GaIn5Sb6 (Pm) / GGA-PBE / mean Sb-site bond distance (CN = 4) 2.842 angstrom
AsO8PSb2 (C2) / GGA-PBE / mean Sb-site bond distance (CN = 4) 2.131 angstrom
Al2Ga2N3Sb (Pm) / GGA-PBEsol / mean Sb-site bond distance (CN = 4) 2.552 angstrom
Al3As3PSb (Pm) / GGA-PBEsol / mean Sb-site bond distance (CN = 4) 2.749 angstrom
Ca2O6SbV (P21/c) / GGA-PBE / mean Sb-site bond distance (CN = 4) 2.043 angstrom
AlGaIn3N2Sb3 (Cm) / GGA-PBE / mean Sb-site bond distance (CN = 4) 2.804 angstrom
As4Ga3In3Sb2 (Pm) / GGA-PBEsol / mean Sb-site bond distance (CN = 4) 2.711 angstrom
Al6GaN8Sb (Pm) / GGA-PBEsol / mean Sb-site bond distance (CN = 4) 2.211 angstrom
ordered In0.5Ga0.5SbN2 (Pm) / r²SCAN / mean Sb-site bond distance (CN = 4) 2.218 angstrom
ordered In0.75Al0.25Sb0.75As0.25 (Pm) / GGA-PBE / mean Sb-site bond distance (CN = 4) 2.818 angstrom
B5N6Sb (P3m1) / GGA-PBE (remark: doubtful) / mean Sb-site bond distance (CN = 4) 2.194 angstrom
ordered Sb0.5P0.5AsAl (Cm) / GGA-PBEsol / mean Sb-site bond distance (CN = 4) 2.816 angstrom